Computed values

Calculations on AlEt3 adsorbed on bare Si0.5Ge0.5(100), with buckled dimers (p(2×2)) (0.82 intact molecules per nm²) with r2SCAN+rVV10 (remark: one random arrangement of the alloy; at best metastable, as a reacted form is lower in r2SCAN+rVV10) yield a substrate deformation energy E_def,sub of 0.16 eV, an adsorbate preparation energy of 0.54 eV, a ΔE_int of the deformed adsorbate and slab of -2.07 eV and a dispersion component of the adsorption energy from the nonlocal correlation functional of -0.49 eV.
Calculations on iPrOH adsorbed on amorphous SiO2 with 4.1 OH per nm² (coverage 0.69 per nm², intact) with r2SCAN+rVV10 (remark: one small patch, and a learned potential made the glass; the surface is metastable, as it has a lower form) yield a substrate deformation energy E_def,sub of 0.10 eV, an adsorbate preparation energy of 0.01 eV, a ΔE_int of the deformed adsorbate and slab of -1.20 eV and a dispersion component of the adsorption energy from the nonlocal correlation functional of -0.29 eV.
Calculations on hexafluoroacetylacetone (enol) adsorbed on fluorinated monoclinic HfO2(-111), with 18.3 F per nm² (0.76 intact molecules per nm²) with r2SCAN+rVV10 (remark: the surface is metastable, as it has a lower form; a bond of the surface opens) yield a substrate deformation energy E_def,sub of 0.62 eV, an adsorbate preparation energy of 0.41 eV, a ΔE_int of the deformed adsorbate and slab of -2.01 eV and a dispersion component of the adsorption energy from the nonlocal correlation functional of -0.52 eV.
With r2SCAN+rVV10, we obtain for atomic H adsorbed on AlN(10-10), with one OH on each top Al and one H on each top N (coverage 1.08 per nm²) (remark: the surface is metastable, as it has a lower form) a substrate deformation energy E_def,sub of 0.00 eV, a ΔE_int of the deformed adsorbate and slab of -0.12 eV, a dispersion component of the adsorption energy from the nonlocal correlation functional of -0.04 eV, a zero-point vibrational energy difference upon adsorption of 0.03 eV and a highest adsorbate harmonic frequency of 245 cm-1.
With r2SCAN+rVV10, we obtain for hydroxylated anatase TiO2(001) (4.7 terminal OH per nm²) with adsorbed TiI4 (0.78 intact molecules per nm²) (remark: the real surface's reconstruction is left out) a substrate deformation energy E_def,sub of 2.78 eV, an adsorbate preparation energy of 3.15 eV, a ΔE_int of the deformed adsorbate and slab of -6.78 eV, a dispersion component of the adsorption energy from the nonlocal correlation functional of -0.75 eV, a zero-point vibrational energy difference upon adsorption of 0.02 eV and a highest adsorbate harmonic frequency of 336 cm-1.
Calculations on BCl3 adsorption on fluorinated bixbyite In2O3(111), bridging F coverage 3.4 nm⁻² (0.56 intact molecules per nm²) with r2SCAN+rVV10 yield a substrate deformation energy E_def,sub of 0.90 eV, an adsorbate preparation energy of 2.00 eV, a ΔE_int of the deformed adsorbate and slab of -5.17 eV, a dispersion component of the adsorption energy from the nonlocal correlation functional of -0.41 eV, a zero-point vibrational energy difference upon adsorption of 0.03 eV and a highest adsorbate harmonic frequency of 1013 cm-1.
With r2SCAN+rVV10, we obtain for (1,5-cyclooctadiene)(ethylcyclopentadienyl)iridium adsorbed on Ir(111), with a quarter layer of O in fcc hollows (2×2) (0.98 intact molecules per nm²) a substrate deformation energy E_def,sub of 0.12 eV, an adsorbate preparation energy of 1.38 eV, a ΔE_int of the deformed adsorbate and slab of -3.24 eV and a dispersion component of the adsorption energy from the nonlocal correlation functional of -1.09 eV.
Calculations on octafluorocyclobutane adsorbed on bare RuAl(110) (1.00 intact molecules per nm²) with r2SCAN+rVV10 yield a substrate deformation energy E_def,sub of 0.00 eV, an adsorbate preparation energy of 0.00 eV, a ΔE_int of the deformed adsorbate and slab of -0.41 eV and a dispersion component of the adsorption energy from the nonlocal correlation functional of -0.31 eV.
With r2SCAN+rVV10, we obtain for H2O adsorbed on hydroxylated α-Al2O3(1-102), with 4.1 terminal OH and 4.1 bridging OH per nm² (0.82 intact molecules per nm²) a substrate deformation energy E_def,sub of 0.50 eV, an adsorbate preparation energy of 0.13 eV, a ΔE_int of the deformed adsorbate and slab of -2.69 eV, a dispersion component of the adsorption energy from the nonlocal correlation functional of -0.15 eV, a zero-point vibrational energy difference upon adsorption of 0.13 eV and a highest adsorbate harmonic frequency of 3156 cm-1.
Calculations on hexafluoroacetylacetone (enol) adsorbed on bare W(110) (0.88 intact molecules per nm²) with r2SCAN+rVV10 yield a substrate deformation energy E_def,sub of 0.37 eV, an adsorbate preparation energy of 3.45 eV, a ΔE_int of the deformed adsorbate and slab of -7.57 eV and a dispersion component of the adsorption energy from the nonlocal correlation functional of -0.87 eV.
With r2SCAN+rVV10, we obtain for the H2 adsorption complex on clean Pt(111) (0.94 intact molecules per nm²) (remark: at best metastable, as a reacted form is lower in r2SCAN+rVV10) a substrate deformation energy E_def,sub of 0.00 eV, an adsorbate preparation energy of 0.00 eV, a ΔE_int of the deformed adsorbate and slab of -0.08 eV, a dispersion component of the adsorption energy from the nonlocal correlation functional of -0.05 eV, a zero-point vibrational energy difference upon adsorption of 0.03 eV and a highest adsorbate harmonic frequency of 4244 cm-1.
Calculations on SiH3 on NH-covered TiN(111) (θ = 1 ML NH, next-layer N sites) (1.08 intact molecules per nm²) with r2SCAN+rVV10 (remark: an idealized termination) yield a substrate deformation energy E_def,sub of 1.51 eV, an adsorbate preparation energy of 0.05 eV, a ΔE_int of the deformed adsorbate and slab of -3.37 eV, a dispersion component of the adsorption energy from the nonlocal correlation functional of -0.22 eV, a zero-point vibrational energy difference upon adsorption of 0.15 eV and a highest adsorbate harmonic frequency of 2200 cm-1.